Computed values

[DFT (PBEsol)] lonsdaleite Ge (11-20) surface, H-passivated thin film, t = 8.0 Å: surface energy referenced to the bulk and molecular H2 = 0.371 J m⁻²
[DFT (PBE)] 3C-SiC (110) surface in F-43m, H-passivated thin film, t = 13.9 Å: surface energy referenced to the bulk and molecular H2 = -0.104 J m⁻²
[PET-OMAD-S (machine-learned potential)] ordered Si0.5Ge0.5 (100) surface in Pmma, H-passivated thin film, t = 7.9 Å: surface energy referenced to the bulk and molecular H2 = 0.222 J m⁻²
[PET-OMAD-S (machine-learned potential)] C (110) surface in Fd-3m, H-passivated thin film, t = 12.6 Å: surface energy referenced to the bulk and molecular H2 = -0.863 J m⁻²
[PET-OMat-S (machine-learned potential)] lonsdaleite Si (10-10) surface, H-passivated thin film, t = 13.3 Å: surface energy referenced to the bulk and molecular H2 = 0.081 J m⁻²
[DFT-LDA] zinc-blende Sn0.5Ge0.5 (110) surface, H-passivated thin film, t = 4.4 Å (remark: doubtful: it includes the strain energy of another functional's geometry): surface energy referenced to the bulk and molecular H2 = 0.262 J m⁻²